Computed values

compound	space group	case	method	remark	result
cubic copper	#225	Nb_Cu at the (111) extrinsic stacking fault	r2SCAN meta-GGA	not checked against measurements	segregation energy (on the site nearest the fault plane, negative if bound) -0.031 eV
hexagonal ruthenium	#194	Sn solute atom at an Ru lattice site near the I1 SF on (0001)	PBEsol on r2SCAN geometries	not checked against measurements; the reference site may not be converged	segregation energy (on the site nearest the fault plane, negative if bound) -0.518 eV
Co/Si-terminated CoSi(100) with one Si atom 0.6 Å below the surface replaced by H	-	H sits at the side of the vacancy, whose formation is included	rev-vdW-DF2	this method missed its lab check on pure metals	segregation energy (from the like site 4.4 Å deep, negative if this site is favored) -0.12 eV
AlN	P63mc	Ge on N's site at the I1 stacking fault on (0001), charge -1	r2SCAN meta-GGA	not checked against measurements	segregation energy (on the site nearest the fault plane, negative if bound, from the side of the polar fault on which the guest's energy is lower) -0.216 eV
Al3Sc	Pm-3m	W on Al's site at the antiphase boundary on (111), with a shift of 1/2[1-10]	r2SCAN (VASP)	not checked against measurements	segregation energy (on the site nearest the fault plane, negative if bound) -0.049 eV; segregation energy (on the lowest site near the fault, negative if bound) -1.020 eV; change in the fault energy per 1% of sites (of the Al sites, estimated for a dilute random solution) -9.7 mJ/m²
SiC	F-43m	As on Si's site at the antiphase boundary on (110), after sliding sideways from the ideal structure, charge +1	HSE06 on r2SCAN geometries	not checked against measurements	segregation energy (on the site nearest the fault plane, negative if bound) -0.937 eV
hexagonal gallium nitride	#186	Fe_Ga at the (0001) extrinsic stacking fault, charge state 0	HSE06 on r2SCAN geometries	not checked against measurements	segregation energy (on the site nearest the fault plane, negative if bound) 0.004 eV; segregation energy (on the lowest site near the fault, negative if bound) 0.000 eV
cubic aluminum	#225	interstitial B atom at an intrinsic stacking fault (ISF) on (111)	RPBE on rescaled r2SCAN geometries (VASP)	not checked against measurements	segregation energy (on the lowest site in the fault, negative if bound) -0.431 eV
cubic gold	#225	Au vacancy at the intrinsic (111) stacking fault	r2SCAN (VASP)	not checked against measurements	segregation energy (on the site nearest the fault plane, negative if bound) 0.058 eV; segregation energy (on the lowest site near the fault, negative if bound) 0.006 eV
cubic platinum	#225	Ag solute atom at an Pt lattice site, coherent TB on (111),	RPBE on r2SCAN geometries	not checked against measurements	segregation energy (on the site nearest the fault plane, negative if bound) -0.023 eV; segregation energy (on the lowest site near the fault, negative if bound) -0.041 eV
cubic molybdenum	#229	substitutional Re on the Mo site at the maximum of the generalized stacking fault energy (GSFE) curve for 1/2[11-1] slip on the (112) plane	r2SCAN meta-GGA	not checked against measurements	segregation energy (on the site nearest the fault plane, negative if bound) -0.170 eV
cubic cadmium telluride	#216	S substituting for Te at an intrinsic stacking fault (ISF) on (111), charge state 0	r2SCAN meta-GGA	not checked against measurements	segregation energy (on the site nearest the fault plane, negative if bound) -0.001 eV; segregation energy (on the lowest site near the fault, negative if bound) -0.002 eV; change in the fault energy per 1% of sites (estimated for a dilute random solution) -0.1 mJ/m²
cubic nickel monoaluminide	#221	substitutional Sc on the Al sublattice at an anti-phase boundary on (110), R = 1/2[1-11], after in-plane sliding away from the ideal structure	PBEsol on r2SCAN geometries	not checked against measurements	segregation energy (on the site nearest the fault plane, negative if bound) -0.117 eV
C in place of one Si atom in the top plane of the Si-terminated NiSi2(111) surface	-	C relaxes off the site	r2SCAN+rVV10 on rescaled rev-vdW-DF2 geometries	the same calculation in rev-vdW-DF2 missed its lab check on pure metals; reference state: a whole plane shifted sideways, so it may depend on the slab's size	segregation energy (from the like site 4.6 Å deep, negative if this site is favored) -0.58 eV
cubic indium phosphide	#216	P vacancy at the coherent (111) twin boundary, rotation-type twin, total supercell charge +1	HSE06 on r2SCAN geometries (VASP)	not checked against measurements; uncertain by about 0.005 eV from the potential step across the fault	segregation energy (on the site nearest the fault plane, negative if bound, from the side of the polar fault on which the guest's energy is lower) -0.020 eV
cubic ruthenium aluminide	#221	substitutional Ti on the Ru sublattice at an anti-phase boundary on (112), R = 1/2[11-1], after in-plane sliding away from the ideal structure	RPBE on r2SCAN geometries	not checked against measurements	segregation energy (on the site nearest the fault plane, negative if bound) -1.009 eV
GaSb	F-43m	Ge on Ga's site at the coherent twin boundary on (111), a rotation twin, charge +1	HSE06 on r2SCAN geometries	not checked against measurements	segregation energy (on the site nearest the fault plane, negative if bound, from the side of the polar fault on which the guest's energy is lower) -0.010 eV
GaP	F-43m	Sb on P's site at the coherent twin boundary on (111), a rotation twin, charge 0	HSE06 on r2SCAN geometries (VASP)	not checked against measurements	segregation energy (on the site nearest the fault plane, negative if bound) -0.026 eV
cubic zirconium nitride	#225	Ge dopant at an Zr lattice site, cation-plane coherent TB on (111),	r2SCAN meta-GGA	not checked against measurements; the reference site may not be converged	segregation energy (on the site nearest the fault plane, negative if bound) -0.016 eV; segregation energy (on the lowest site near the fault, negative if bound) -0.105 eV; change in the fault energy per 1% of sites (estimated for a dilute random solution) -3.1 mJ/m²
GaAs	F-43m	Ge on As's site at the antiphase boundary on (110), after sliding sideways from the ideal structure, charge -1	HSE06 on r2SCAN geometries (VASP)	not checked against measurements	segregation energy (on the site nearest the fault plane, negative if bound) -0.364 eV
Hf in place of one Si atom 2.6 Å below the Si-terminated MnP-type RhSi(011) surface	-	axes b < a < c	BEEF-vdW on rescaled rev-vdW-DF2 geometries	the same calculation in rev-vdW-DF2 missed its lab check on pure metals; reference state: a whole plane shifted sideways, so it may depend on the slab's size	segregation energy (from the like site 4.2 Å deep, negative if this site is favored) -1.00 eV
cubic niobium	#229	substitutional Be on the Nb site at the maximum of the generalized stacking fault energy (GSFE) curve for 1/2[1-11] slip on the (110) plane	r2SCAN meta-GGA	not checked against measurements	segregation energy (on the site nearest the fault plane, negative if bound) -0.171 eV; change in the fault energy per 1% of sites (estimated for a dilute random solution) -6.9 mJ/m²
hexagonal zinc oxide	#186	Cd solute atom at an Zn lattice site near the I1 SF on (0001), charge state 0	HSE06 on r2SCAN geometries	not checked against measurements	segregation energy (on the site nearest the fault plane, negative if bound) -0.025 eV
cubic rhodium	#225	Zn solute atom at an Rh lattice site, coherent TB on (111),	r2SCAN meta-GGA	not checked against measurements	segregation energy (on the site nearest the fault plane, negative if bound) -0.079 eV